{"compound": "Na₂ScSbTe₄", "space_group": "P2/m", "system": "Pb on the Sb site, substitution level 1/4", "method": "SCAN+rVV10", "calculated max. energy gap near EF [eV]": 1.200, "calculated gap between the highest occupied and lowest unoccupied levels [eV]": 0.000}
{"compound": "VPd₂Au", "space_group": "R3m", "method": "DFT (PBEsol)", "volume [Å³ per atom]": 14.8}
{"compound": "Zr₂MoCu", "space_group": "P4/mmm", "method": "MACE-MPA-0 (machine-learned potential)", "minimum optical phonon frequency ω_min at the Γ point (imaginary modes negative) [cm⁻¹]": 80.00}
{"compound": "Ba₅Sr₄Ca₄", "space_group": "P1̄", "system": "Mg on the Sr site, substitution level 1/8", "method": "DFT (PBEsol)", "DOS within ~0.4 eV of EF [states/eV per atom]": 1.377}
{"compound": "CaPb₂Br₆", "space_group": "C2/m", "system": "isolated sheet, layer count 1", "method": "r2SCAN+rVV10", "mh* (harmonic average over directions) [m0]": 1.963}
{"compound": "(0 0 1)-oriented beta-BiFeO₃ surface", "space_group": "Pnma", "system": "film thickness 10.7 Å", "method": "DFT-LDA", "remark": "not the ground state", "magnetic moment [μB per atom]": 0.71}
{"compound": "SrAgCuGe2", "space_group": "F222", "method": "DFT (PBEsol)", "unit cell dimension a [Å]": 6.095, "cell length b [Å]": 6.124, "lattice constant c [Å]": 10.43, "density ρ [g/cm³]": 6.897, "mean nearest-neighbor separation [Å]": 2.681, "mean bond length at the Sr site for 16-fold coordination [Å]": 3.344}
{"compound": "(0 1 0)-oriented La₂ScTiO₆ surface", "space_group": "P2₁/c", "system": "film thickness 5.7 Å", "method": "HSEsol", "calculated band gap [eV]": 1.64}
{"compound": "Ta₂Mn", "space_group": "I4/mmm", "method": "HSE06 hybrid DFT", "calculated band gap [eV]": 0.00}
{"compound": "CaFe4Al8", "space_group": "C2/m", "system": "neutral B interstitial, 26-atom cell", "method": "HSE06 hybrid DFT", "DOS within ~0.4 eV of EF [states/eV per atom]": 0.290, "electron spin polarization in an energy window around EF [%]": -23.22, "M_tot per cell [μB]": 17.37, "maximum local spin moment [μB]": 2.545}
{"compound": "ferroelectric LiNbO₃", "space_group": "R3c", "system": "Bi on the Li site, substitution level 1/8", "method": "AM05", "remark": "doubtful: it includes the strain energy of another functional's geometry", "energy of substitution [eV]": 5.03}
{"compound": "WMoSn", "space_group": "I4/mmm", "method": "HSE06 hybrid DFT", "DOS within ~0.4 eV of EF [states/eV per atom]": 0.261}
{"compound": "Zr2Si", "space_group": "I4/mcm", "system": "Ti substituting for Zr, 1 in 16", "method": "HSE06 hybrid DFT", "DOS within ~0.4 eV of EF [states/eV per atom]": 0.391}
{"compound": "ScTi4Rh5", "space_group": "P4/mmm", "method": "PET-MAD-S 1.6 (machine-learned potential)", "remark": "without LO-TO splitting", "highest optical phonon frequency at Γ [cm⁻¹]": 275}
{"compound": "RbNaMg₂Bi₂", "space_group": "P4mm", "method": "PET-MAD-S 1.6 (machine-learned potential)", "volume [Å³ per atom]": 33.7}
{"compound": "Mo₄S₂TeSe₅", "space_group": "Pm", "method": "PET-OMat-S (machine-learned potential)", "remark": "doubtful: it includes the strain energy of another functional's geometry", "ΔH_mix relative to Mo₂STe₃ (Pmn21) and Mo₂SSe₃ (Pmn21) [meV per atom]": 6.061}
{"compound": "Au₃In₄Sb₂", "space_group": "Immm", "method": "r2SCAN+SOC", "calculated band gap [eV]": 0.00}
{"compound": "(1 1 0)-oriented Mg₂Pd₃Zn surface", "space_group": "P4/mmm", "system": "film thickness 8.4 Å", "method": "DFT-LDA", "remark": "doubtful", "DOS within ~0.2 eV of EF [states/eV per atom]": 0.368}
{"compound": "HfRuSi", "space_group": "Pnma", "system": "(100) surface, 6.4 Å film", "method": "HSE06 hybrid DFT", "DOS within ~0.2 eV of EF [states/eV per atom]": 0.410}
{"compound": "Ge₂Si₂C", "space_group": "Imm2", "system": "Al on the Si site (site 1 of 4), substitution level 1/20", "method": "r2SCAN+SOC", "remark": "doubtful: it includes the strain energy of another functional's geometry", "energy of substitution [eV]": 0.49}
{"compound": "Nb5Mo4Al", "space_group": "P4/mmm", "system": "(110) surface, 6.9 Å film", "method": "HSE03", "remark": "doubtful: it includes the strain energy of another functional's geometry", "surface energy [J/m²]": 2.73}
{"compound": "YHf₃N₄", "space_group": "P6₃/mmc", "system": "neutral Hf vacancy (site 1 of 2), 48-site supercell", "method": "vdW-DF2", "DOS within ~0.4 eV of EF [states/eV per atom]": 0.251}
{"compound": "Hf₂TlC MAX phase", "system": "Sn on the Tl site, substitution level 1/8", "method": "r2SCAN meta-GGA", "DOS within ~0.4 eV of EF [states/eV per atom]": 0.233}
{"compound": "Zn₅In₂Te₈", "space_group": "I4̄m2", "method": "PET-OMAD-S+D3(BJ) (machine-learned potential)", "volume [Å³ per atom]": 28.9}